Simulation summary

| formula | space group | functional | result |
|---|---|---|---|
| LaPb2NaS4 | I4/mmm | r²SCAN+rVV10 | zz component of the Na electric-field-gradient tensor in its principal axis system 0.46 ×10²¹ V/m²; sodium electric field gradient (EFG) asymmetry parameter 0.00; magnitude of C_Q(Na) 1.17 MHz; maximum sodium nuclear quadrupole resonance (NQR) frequency 0.583 MHz; zz component of the Pb electric-field-gradient tensor in its principal axis system 1.45 ×10²¹ V/m²; lead electric field gradient (EFG) asymmetry parameter 0.00 |
| β-Ta2H | C222 | DFT-r2SCAN | atomic volume 12.9 Å³ per atom |
| MgZrMo3O12 | Pna21 | r²SCAN + spin-orbit coupling | spin splitting of the valence band 0.00 meV; conduction-band spin splitting Δ_c 0.00 meV |
| Sc3CSe | P21/m | DFT-r2SCAN | Bader volume averaged over Sc sites 14.2 Å3; Bader volume averaged over C sites 19.7 Å3; Bader volume averaged over Se sites 29.3 Å3 |